DFT-HSE06 gives Ni_{Al} in α-aluminum oxide (charge -1, spin 1, about C3 symmetry, nucleus: Al with 6 O at 1.81 to 1.99 Å, 3.21 Å from the atom with the most spin, mean of 3 alike) (remark: the isotropic part lacks core polarization) an aluminum-27 A-tensor principal value closest to zero of 0.31 MHz, an intermediate-magnitude principal component of A(²⁷Al) of -1.15 MHz and a principal ²⁷Al hyperfine coupling of largest magnitude of -1.40 MHz.

DFT-HSE06 predicts that the B_{Al}-S_{N} complex in 2H-aluminum nitride (charge 0, spin 1/2, about Cs symmetry, nucleus: Al with 4 N at 1.87 to 1.93 Å, 3.09 Å from the atom with the most spin, mean of 2 alike) (remark: this charge is never the stable one; the isotropic part lacks core polarization) has an aluminum-27 A-tensor principal value closest to zero of 14.8 MHz, an intermediate-magnitude principal component of A(²⁷Al) of 15.3 MHz and a principal ²⁷Al hyperfine coupling of largest magnitude of 18.8 MHz.